Relaxed structures from a DFT study of interstitial Ge near the interface of HfO2/SiO2 on Si0.75Ge0.25(001) strained to Si

They can include metastable forms and reference structures, such as a clean host or a free molecule. Learned potentials proposed many of the starting structures, and made any amorphous part.

A periodic cell (Ge45H8Hf66O260Si200, charge -2), relaxed in HSE06:
579
Lattice="10.8885 10.8885 0 -10.8885 10.8885 0 1.0626 -0.3853 38.1647" pbc="T T T"
O -8.033 13.702 0.005
O -2.535 8.122 0.091
O 2.871 13.592 0.05
O -2.683 19.074 0.07
Si -1.392 9.278 0.197
Si 4.041 14.72 0.227
Si -6.85 14.83 0.162
Si -1.472 20.153 0.171
Si 1.628 1.778 0.297
Si 1.982 7.071 0.322
Si -6.827 9.381 0.254
Si 4.062 9.379 0.31
Si 1.599 12.619 0.345
Si 1.982 17.934 0.285
Si -3.657 6.988 0.394
Si -3.705 17.862 0.404
Si -1.744 3.562 0.515
Si -3.37 12.723 0.476
Si 7.498 12.69 0.521
Si -1.713 14.476 0.491
Si 0.183 19.013 1.41
Si 0.235 8.145 1.536
Ge -8.055 10.967 1.497
Si -5.181 13.815 1.486
Ge -5.288 8.179 1.593
Ge 2.826 10.936 1.575
Si -2.339 10.958 1.601
Si 5.679 13.666 1.64
Si 3.066 16.364 1.615
Ge -2.576 5.393 1.749
Si 3.035 5.503 1.659
Ge 5.574 8.163 1.658
Si 8.512 10.933 1.651
Ge -2.559 16.292 1.741
Ge 0.088 2.749 1.765
Ge 0.08 13.652 1.784
Si -6.546 12.408 2.739
Si -9.442 9.493 2.833
Ge -3.824 9.606 2.889
Ge 1.543 4.208 3.034
Si -6.525 6.763 3.047
Si -1.083 6.787 2.994
Si 1.513 9.525 3
Ge 7.017 9.603 2.985
Si 4.299 12.259 2.958
Ge 1.564 15.109 3.018
Si -1.057 17.687 2.956
Si 4.318 6.792 3.129
Si -3.959 14.993 3.13
Si -1.102 1.282 3.183
Si -3.962 4.098 3.158
Si -1.134 12.195 3.184
Si -5.263 11.031 4.062
Si -8.046 8.135 4.155
Ge -7.905 13.601 4.319
Si -2.512 2.721 4.437
Ge -2.502 8.172 4.362
Si 2.905 8.196 4.393
Si -10.593 10.797 4.433
Si 5.619 10.928 4.394
Ge 2.936 13.622 4.375
Ge -2.472 19.04 4.356
Si -5.239 5.48 4.524
Si 0.185 5.498 4.471
Si 0.246 10.851 4.482
Si -2.603 13.558 4.466
Si -5.237 16.353 4.521
Si 0.204 16.408 4.458
Si -7.263 10.178 4.819
Si -9.087 12.045 5.721
Si 1.601 17.777 5.731
Si -1.115 4.059 5.836
Si 4.26 4.096 5.785
Si -3.843 6.818 5.85
Si 1.564 6.846 5.774
Si 7.046 6.824 5.828
Si -1.147 9.521 5.788
Si 4.286 9.548 5.783
Si -4.042 12.133 5.767
Si 1.581 12.258 5.817
Si 6.997 12.26 5.756
Si -1.176 14.973 5.763
Si 4.267 14.995 5.793
Si -1.131 20.416 5.763
Ge -5.95 10.104 6.774
Si 0.319 2.646 7.107
Ge 8.384 10.9 7.144
Si -2.459 5.459 7.184
Ge 2.907 5.466 7.172
Ge 0.179 8.145 7.186
Si 5.666 8.194 7.176
Ge -2.556 10.862 7.151
Si 2.963 10.932 7.181
Ge -5.318 13.575 7.168
Si 0.195 13.626 7.167
Ge 5.63 13.611 7.153
Si -2.481 16.35 7.182
Ge 2.912 16.38 7.159
Ge 0.2 19.049 7.168
Si -5.107 8.034 7.407
Si -7.996 11.006 7.527
Si -1.108 1.386 8.513
Si 4.322 6.812 8.547
Si -1.159 12.245 8.52
Ge -3.909 14.995 8.539
Si 1.543 14.999 8.544
Ge -3.88 4.122 8.564
Si 1.536 4.087 8.552
Si -6.574 6.738 8.63
Si -1.156 6.796 8.626
Si 7.023 9.544 8.562
Ge 1.566 9.569 8.559
Si 4.301 12.263 8.591
Si -1.153 17.689 8.591
Si -3.792 9.491 8.673
Ge 1.492 20.422 8.674
Si -6.622 12.373 8.761
Si 8.375 8.194 9.948
Si -5.18 10.918 9.944
Si 0.148 10.897 9.929
Si 5.701 10.919 9.942
Si 2.954 13.688 9.908
Ge -2.507 2.687 9.952
Si 2.943 2.91 10.016
Si 0.225 5.441 9.956
Si 5.634 5.474 9.962
Ge -7.915 8.152 9.997
Si -2.442 8.183 10.042
Ge 2.971 8.172 9.965
Si 10.991 10.908 9.979
Ge -2.537 13.577 9.954
Si 0.213 16.34 9.956
Si 5.639 16.312 10.014
Si 1.558 1.417 11.146
Si 1.563 12.286 11.138
Si -1.174 4.111 11.291
Si -3.886 6.827 11.307
Si 1.57 6.809 11.348
Si 6.991 6.845 11.285
Si -6.499 9.566 11.296
Si 4.383 9.561 11.293
Si -1.185 14.998 11.277
Si 4.314 4.185 11.44
Si -1.137 9.552 11.424
Si 9.67 9.556 11.397
Si -3.886 12.224 11.424
Si 7.011 12.232 11.411
Si 4.313 14.97 11.405
Si 1.563 17.684 11.359
Ge -7.925 10.999 12.51
Ge 2.969 10.994 12.522
Ge 0.174 13.548 12.549
Ge 0.172 2.659 12.568
Ge -2.545 5.469 12.704
Si 0.247 8.183 12.734
Ge -2.551 16.37 12.685
Si 2.979 16.411 12.731
Si 0.204 19.072 12.697
Si 2.981 5.582 12.769
Ge -5.194 8.191 12.759
Ge 5.692 8.2 12.766
Si -2.537 10.872 12.83
Si 8.32 10.865 12.84
Si -5.221 13.631 12.783
Si 5.667 13.599 12.796
Ge 1.565 4.083 13.904
Si -9.24 9.598 13.88
Si 1.677 9.597 13.914
Ge 1.562 14.955 13.905
Si -1.14 6.846 14.093
Si -6.6 12.224 14.082
Si -1.105 12.213 14.085
Si 4.294 12.21 14.103
Si 9.768 12.208 14.084
Si -1.151 17.739 14.083
Si -6.645 6.915 14.196
Si 4.243 6.948 14.23
Si -3.895 15.005 14.161
Si 6.992 14.989 14.168
Ge -3.848 9.522 14.362
Ge 7.027 9.53 14.383
Si 2.638 2.499 15.239
Si 2.639 13.382 15.248
Si 0.021 16.102 15.237
Si 0.553 0.179 15.305
Si -2.179 2.971 15.331
Si 0.021 5.206 15.25
Si 0.561 11.07 15.319
Si -2.174 13.872 15.322
Si -7.626 8.773 15.351
Si 3.281 8.793 15.4
Si -5.831 10.423 15.4
Si 5.064 10.434 15.444
Si -5.037 5.758 15.453
Si 5.856 5.766 15.459
Si -2.636 7.827 15.637
Si 8.252 7.829 15.64
O 1.564 1.381 15.759
O -1.078 4.099 15.826
O 1.571 12.268 15.786
O -1.076 14.999 15.823
O -3.817 6.741 15.918
O 7.075 6.744 15.936
H 0.783 16.714 16.347
H 0.778 5.814 16.366
O 3.067 3.291 16.595
O 3.074 14.185 16.596
O 0.307 10.245 16.726
O -2.731 13.106 16.661
O 8.158 13.097 16.674
O 0.312 21.135 16.717
H -5.598 10.843 16.813
H 5.317 10.879 16.846
O 2.486 19.536 16.833
O 5.134 5.38 16.875
O 2.485 8.649 16.867
O 5.134 16.275 16.875
O -1.989 8.072 17.14
O -1.977 18.966 17.136
Si 1.277 9.364 17.695
Si 1.288 20.249 17.676
Si 2.591 3.38 18.128
Si 2.594 14.272 18.128
O -4.423 14.418 18.114
O 6.466 14.424 18.112
O -0.848 5.914 18.192
Si -3.027 13.603 18.162
Si 7.859 13.604 18.17
O 1.071 14.866 18.249
O -0.842 16.804 18.187
O 1.069 3.976 18.253
Si 5.31 4.643 18.284
Si 5.311 15.537 18.283
Si -1.098 7.503 18.37
O 0.33 8.257 18.402
Si -1.087 18.394 18.365
O 0.344 19.143 18.39
O -1.667 3.472 18.666
O -1.666 14.362 18.658
O 3.821 4.221 18.802
Si -0.386 4.487 18.814
O -8.918 10.26 18.841
O -8.215 12.798 18.768
O 2.677 12.801 18.77
O 3.822 15.114 18.803
Si -0.384 15.375 18.809
O 1.955 10.267 18.859
O -3.4 12.367 19.113
O 7.478 12.374 19.125
O -4.955 5.582 19.458
O 5.933 5.578 19.457
Si -8.83 11.638 19.681
Si 2.058 11.649 19.689
O -1.875 7.745 19.806
O -1.865 18.636 19.8
O 0.552 1.251 20.051
O -4.222 10.067 20.136
O 6.66 10.069 20.139
O 0.555 12.159 20.061
O -0.171 4.714 20.391
Si -3.355 11.427 20.405
Si 7.528 11.427 20.412
O -0.172 15.6 20.387
O -1.767 11.131 20.629
O 9.117 11.128 20.628
Si -4.52 5.186 20.965
O -7.974 11.46 21.035
O 2.917 11.467 21.041
Si -4.52 16.074 20.965
Si -0.505 1.019 21.22
Si -0.504 11.913 21.225
O -3.08 4.533 21.256
O -3.08 15.423 21.257
Si -1.701 7.98 21.397
Si -1.699 18.869 21.393
Hf -4.898 8.787 21.45
Hf 5.988 8.788 21.455
O -5.625 15.049 21.599
O 5.263 15.049 21.599
O -4.527 6.653 21.675
O 6.361 6.654 21.673
O 3.232 5.76 21.834
O -0.548 8.942 21.801
O -3.83 12.095 21.79
O 7.058 12.092 21.799
O 3.233 16.648 21.832
O -0.547 19.831 21.797
Hf -1.188 4.454 21.987
O -6.742 8.226 22.049
O 4.144 8.226 22.047
Hf -1.187 15.345 21.986
O -0.865 2.402 22.064
O -0.866 13.293 22.071
O -1.58 6.566 22.243
O -3.051 8.548 22.21
O 7.839 8.548 22.205
O -1.579 17.456 22.239
O 2.837 3.147 22.335
O 1.547 7.707 22.317
O 2.838 14.036 22.339
O 1.548 18.595 22.313
Si 3.872 4.369 22.354
Si 3.872 15.258 22.355
O 0.157 0.276 22.5
Si 3.006 7.189 22.535
O 0.156 11.165 22.503
Si 3.006 18.077 22.534
O -5.478 10.249 22.733
O 5.408 10.25 22.739
Hf -7.766 11.921 22.938
Hf 3.125 11.922 22.945
O 0.375 4.8 23.313
Hf 0.691 9.236 23.301
O 0.377 15.69 23.313
Hf 0.691 20.123 23.298
O -8.299 9.954 23.448
Hf -3.323 6.625 23.49
O 2.59 9.955 23.452
Hf -3.322 17.515 23.487
Hf -4.319 11.731 23.677
Hf 6.569 11.73 23.685
O -6.007 12.82 23.728
O 4.883 12.821 23.737
O 1.574 1.818 23.887
O 1.575 12.707 23.89
O 3.828 4.598 24.009
O -4.431 4.999 23.987
O 3.828 15.49 24.01
O -4.431 15.891 23.985
Hf -0.463 1.54 24.112
O -2.047 4.859 24.115
Hf -0.462 12.428 24.117
O -2.046 15.748 24.111
O 3.339 7.208 24.207
O -5.019 7.599 24.216
O 5.87 7.601 24.212
O -2.493 12.864 24.163
O 8.395 12.867 24.165
O 3.338 18.097 24.206
Hf 1.831 3.828 24.337
Hf -6.451 9.188 24.282
Hf 4.437 9.188 24.287
Hf 1.833 14.716 24.337
O 0.564 7.825 24.827
O 0.563 18.713 24.823
Hf -0.475 6.03 24.889
O -2.172 7.435 24.945
O -0.258 10.604 24.896
O 10.626 10.606 24.893
Hf -0.476 16.918 24.889
O -2.172 18.324 24.943
O -4.676 10.149 25.048
O 6.211 10.149 25.054
Hf 5.03 5.912 25.15
O -7.185 11.217 25.224
O 3.704 11.216 25.231
Hf -3.402 14.489 25.172
Hf 7.488 14.49 25.177
Hf 5.032 16.799 25.151
O 0.104 3.061 25.419
O 0.106 13.951 25.421
O 1.365 5.48 25.616
O 1.365 16.369 25.616
O -4.327 12.559 25.682
O 6.565 12.558 25.69
Hf -6.362 13.071 25.861
Hf 4.528 13.069 25.871
O 2.704 3.001 26.05
O 2.706 13.89 26.051
O -5.314 14.89 26.089
O 5.574 14.889 26.093
Hf 2.148 7.31 26.172
O -7.189 8.771 26.183
O 3.7 8.769 26.188
Hf 2.148 18.2 26.168
O -4.198 6.256 26.488
O 6.688 6.262 26.486
O 3.745 6.018 26.667
O -2.29 9.76 26.68
O 8.597 9.76 26.679
O 3.744 16.908 26.665
O -1.111 5.99 26.765
O -1.112 16.878 26.764
Hf -2.597 7.572 26.943
Hf 8.29 7.574 26.942
Hf 10.516 10.42 26.948
Hf -4.074 10.635 26.909
Hf 6.814 10.638 26.916
O 1.446 0.764 27.007
O 1.274 9.113 27.034
Hf -0.371 10.417 26.951
O 1.449 11.652 27.013
O 1.272 20.003 27.029
O -2.912 3.745 27.07
Hf -7.88 10.465 27.068
Hf 3.011 10.462 27.075
O -2.911 14.637 27.063
O -0.968 12.334 27.195
O 9.917 12.336 27.198
Hf 0.927 2.702 27.319
Hf 0.929 13.589 27.32
O -6.204 11.778 27.499
O 4.687 11.774 27.508
O -4.397 8.814 27.711
O 6.493 8.816 27.719
Hf -4.385 4.907 28.058
Hf -4.386 15.8 28.054
O 1.94 6.897 28.226
O -0.923 7.928 28.178
O 1.941 17.786 28.223
O -0.924 18.816 28.174
O -3.635 12.021 28.332
O 7.255 12.019 28.343
O -0.511 3.905 28.353
O -0.51 14.792 28.352
O 2.231 3.779 28.472
Hf -2.024 13.377 28.532
Hf 8.866 13.378 28.541
O 2.233 14.665 28.473
O -5.99 14.564 28.62
O 4.901 14.558 28.625
Hf 3.371 16.347 28.649
Hf 3.372 5.459 28.654
O -2.873 6.167 28.702
O -2.874 17.058 28.701
Hf -0.941 5.846 28.907
Hf -0.943 16.734 28.903
O -5.679 6.387 29
O 5.21 6.388 29.003
O -8.127 9.715 29.029
O 2.763 9.712 29.036
O -0.276 10.32 29.027
O 10.611 10.32 29.022
Hf 0.823 8.5 29.136
Hf 0.822 19.389 29.131
Hf -5.303 12.762 29.349
Hf 5.59 12.761 29.365
O 0.908 1.858 29.502
Hf -5.13 8.326 29.543
O 0.915 12.745 29.51
Hf 5.758 8.326 29.55
O -3.596 14.348 29.554
O 7.291 14.344 29.566
O -5.488 10.48 29.797
O 5.401 10.479 29.811
O -7.171 12.389 30.035
O 3.722 12.386 30.049
O 0.174 6.921 30.261
O 0.173 17.807 30.255
Hf 2.342 2.959 30.353
O -1.627 12.752 30.415
O 9.263 12.752 30.425
Hf 2.349 13.848 30.356
O 2.883 5.092 30.531
O -3.516 8.206 30.518
O 7.368 8.21 30.531
O 2.889 15.979 30.527
Hf -7.281 10.363 30.677
Hf 3.606 10.359 30.687
Hf -0.005 11.364 30.743
Hf 10.884 11.361 30.738
O -1.353 4.646 30.89
O -1.352 15.527 30.896
O -6.484 8.477 31.042
O 4.403 8.472 31.049
O 0.884 9.344 31.04
O 0.883 20.232 31.034
O -5.048 13.375 31.374
O 5.844 13.374 31.397
Hf -2.969 14.122 31.548
Hf 7.922 14.115 31.564
O 1.935 0.831 31.738
O 1.048 3.668 31.809
O 1.935 11.717 31.754
O 1.054 14.558 31.808
Si -0.318 4.482 32.109
Si -3.18 8.394 32.085
Si 7.707 8.388 32.098
Si -0.314 15.367 32.114
O 3.492 3.364 32.204
O -3.826 4.911 32.232
O 3.5 14.259 32.212
O -3.827 15.806 32.215
O -1.723 7.828 32.336
Hf 0.268 7.848 32.303
O -1.724 18.706 32.336
Hf 0.265 18.734 32.295
O 2.391 7.194 32.415
O -1.025 10.985 32.431
O 9.87 10.973 32.426
O 2.392 18.086 32.399
O -3.427 9.937 32.46
O 7.466 9.929 32.49
Hf 2.507 5.168 32.621
Si -6.071 13.466 32.645
Hf 2.509 16.06 32.612
Si 4.819 13.47 32.668
O 0.346 5.791 32.764
O -7.695 9.822 32.842
O -3.097 12.581 32.762
O 7.799 12.568 32.776
O 0.346 16.682 32.757
O -4.39 7.578 32.894
O 6.498 7.571 32.908
O 3.202 9.821 32.85
O -6.645 11.978 32.988
O 4.24 11.984 33.011
O 4.723 5.935 33.087
Hf -6.844 7.938 33.117
Hf 4.048 7.934 33.126
Si -2.497 11.128 33.076
Si 8.407 11.119 33.089
Si -8.159 11.346 33.132
Si 2.731 11.343 33.146
O 4.725 16.829 33.092
O -1.147 3.569 33.199
Si -4.515 5.93 33.242
Si 6.371 5.92 33.24
O -1.127 14.457 33.214
O -5.459 14.181 33.965
O 5.42 14.176 34.002
O 0.288 8.715 34.075
O 0.278 19.588 34.072
O 1.902 0.773 34.438
O 1.913 11.648 34.461
O 2.453 5.188 34.575
O -3.707 5.841 34.649
O 2.423 16.083 34.561
O -3.708 16.699 34.644
O 8.27 10.945 34.709
O -2.67 10.951 34.691
Si -0.924 3.42 34.869
Si -0.909 14.3 34.882
O 3.418 7.592 34.971
O 3.402 18.485 34.956
O 0.605 2.876 35.18
O 0.615 13.745 35.211
O 3.47 2.527 35.413
O -1.261 4.903 35.383
O -1.631 7.457 35.374
O -2.106 13.372 35.389
O 8.773 13.382 35.395
O -1.261 15.776 35.413
O -1.643 18.319 35.369
Si -0.135 8.126 35.513
O 3.476 13.397 35.465
Si 5.103 13.648 35.535
Si -5.8 13.697 35.505
Si -0.158 19.01 35.509
Si 1.941 1.956 35.563
Si -2.4 6.052 35.608
Si 2.438 6.434 35.606
O 6.186 12.42 35.639
Si 1.948 12.818 35.598
Si -2.413 16.918 35.618
Si 2.426 17.327 35.593
Si -3.103 12.126 35.714
Si 7.8 12.115 35.723
O -4.708 12.48 35.668
O 0.924 6.953 35.828
O 0.924 17.865 35.861
O -5.504 14.749 36.702
O -0.124 20.093 36.737
O -0.047 9.19 36.755
O 5.445 14.635 36.779
O 1.857 1.285 37.02
O 1.86 12.126 37.05
O 2.841 16.74 37.042
O 2.815 5.881 37.081
O -2.996 5.964 37.103
O -3.033 16.838 37.108
H -5.119 9.527 37.186
O -2.76 11.662 37.203
O 8.112 11.677 37.227
H -0.229 3.601 37.338
H 5.775 9.569 37.266
H -0.142 14.544 37.344
O -6.882 7.89 37.968
O 4.005 7.909 37.983
